Calculated properties

a-SiO2 with 4.1 surface OH sites per nm², band of the O-H stretch of OH bonded to Si (one mode per cell) at the reacting site after the step O-H* + O-HfI3* → (O)2HfI2* + HI (earlier: HfI4 binds at O-H and loses I as HI), 1.5 nm² surface cell by r2SCAN+rVV10 (remark: not checked against measurements; one small patch, and a learned potential made the glass; the product may have lower forms) -> infrared intensity (per cell, field normal to the surface) 14 km/mol
the reaction AlCl2* → AlCl* + Cl* on Al/Co-terminated CoAl(110) precovered with 5.5 P per nm², 0.91 nm² cell by harmonic transition-state theory on optB88-vdW//rev-vdW-DF2 (remark: the same calculation in rev-vdW-DF2 missed its lab check on clean surfaces' barriers; the program warned about an electronic state; the saddle has no imaginary mode on a rigid slab; the surface itself rearranges) -> log10 of the forward rate constant in s⁻¹ (200 °C) 1.2, log10 of the forward rate constant in s⁻¹ (300 °C) 3.1, log10 of the forward rate constant in s⁻¹ (400 °C) 4.5
cubic BN in F-43m, vanadium atom occupying a B lattice site, charge -1, spin 3/2, about C3v symmetry, nucleus: N with 4 B at 1.56 to 1.59 Å, 3.01 Å from the atom with the most spin, mean of 3 alike by DD-PBE0 on HSE06 geometries -> isotropic ¹⁴N hyperfine coupling a 2.63 MHz, axial ¹⁴N hyperfine coupling b (A∥ = a + 2b) 0.19 MHz, quadrupole coupling eQVzz/h of ¹⁴N 0.22 MHz, net spin on the atom (in its Voronoi cell) 0.005 electrons
reaction HfCpCl3* + SiH3* → HfCpCl2* + SiH3Cl* on Si-terminated HfSi(210) (axes b < c < a) by harmonic transition-state theory on RPBE//rev-vdW-DF2 -> log10 of the forward rate constant in s⁻¹ (200 °C, per site at unit coverages) 3.4, log10 of the forward rate constant in s⁻¹ (300 °C, per site at unit coverages) 5.0, log10 of the forward rate constant in s⁻¹ (400 °C, per site at unit coverages) 6.2, log10 of the backward rate constant in s⁻¹ (300 °C, per site at unit coverages) 3.6
cubic Y2O3 in Ia-3, vanadium (V, which isn't a vacancy) on Y's site, in its lowest form at each charge by DD-r2SCAN (remark: its two charges lie on unlike sites or axes; not checked against measurements) -> transition level above valence band (+1/0) 2.96 eV, pressure coefficient of the transition level's height above the valence band (+1/0) 17 meV/GPa, pressure coefficient of the transition level's depth below the conduction band (+1/0) 12 meV/GPa
the reaction Ir(CH2CHCH2)(CO)3(g) → Ir(s) + 3/2 C2H2(g) + 3 CO(g) + H2(g) by RPBE//rev-vdW-DF2 (remark: this method missed its lab check, putting depositions too far uphill) -> electronic reaction energy 5.03 eV, reaction free energy with each gas at 1 bar (200 °C) 1.54 eV, reaction free energy with each gas at 1 bar (300 °C) 0.92 eV, reaction free energy with each gas at 1 bar (400 °C) 0.29 eV
aqueous cleavage of the Si-O bond of SiF-O at a corner of the prism Si6O9, on the edge between its two triangles, whose other corners bear H (a cluster model of SiO2) by acid hydrolysis with H3O⁺, explicit solvation by 3 further H2O, 1 mol dm⁻³ etchant, by an associative mechanism by B3LYP-D4/C-PCM (remark: this method missed its lab check; a structure keeps a stray imaginary mode; probably too high, as the hydronium must stay beside the bond) -> Gibbs energy rise at 25 °C (between the two points that set ωB97M-V's barrier) 111.5 kJ/mol
aqueous reaction [Ce(C3H2O4)2(H2O)4]⁻ + C3H2O4²⁻ → [Ce(C3H2O4)3(H2O)2]³⁻ + 2 H2O, ligand, in any protonation state: malonate by r2SCAN-D4/SMD//B3LYP-D4 with 12 explicit outer waters (remark: the same calculation in ωB97M-V/SMD missed its lab check; the method's mean absolute error on like measurements is 2.9 log units; Ce's f orbital was held fixed, which can move it by several kJ/mol) -> log10 of the binding constant at 25 °C -1.3
Ge, Ga-vacancy complex, at the measured lattice, charge -1, atom: Ge with 3 Ge at 2.51 Å, 2.0 Å from the defect by HSE06 ΔSCF on r2SCAN geometries (remark: such values missed their lab check; the ground state's spin is unsure; one k-point can split like atoms by about 0.3 eV) -> core-level Ge 2p binding-energy shift (relative to the perfect crystal) -0.92 eV
GaSb (F-43m) with Se on 6.25% of the Sb sites (1.1×10²¹ cm⁻³), periodic array of neutral dopants, at the undoped r2SCAN+rVV10 lattice, no spin-orbit coupling by LAK on r2SCAN geometries (remark: not checked against measurements; the sampled k-points may miss some valleys) -> Fermi level above the conduction band edge (undoped host with as many electrons in jellium) 0.566 eV
monoclinic ZrO2 in P21/c, La on Zr's site, net spin 1 μB at charge 0 and 0 μB at charge -1 by DFT-HSE06 (remark: the same atoms are lower as another defect; from an extrapolated curve; such values missed their lab check) -> relaxation energy (charge 0, from the geometry of charge -1) 1.12 eV, Huang Rhys factor (charge 0, from the geometry of charge -1) 29
amorphous Ga-Zn oxide (Ga:Zn = 1:1), O atom (bonded to 1 Ga and 2 Zn; to 2 Ga and 2 Zn without the defect; 3.39 Å from the defect) at an O vacancy (charge +2; the missing O was bonded to 2 Ga and 1 Zn; nearest metals Ga at 2.0 Å, Ga at 2.4 Å, Zn at 2.7 Å, Ga at 3.5 Å and Ga at 3.7 Å) by LAK on r2SCAN geometries (remark: such values missed their lab check; a learned potential made the glass) -> quadrupole coupling C_Q of ¹⁷O -4.66 MHz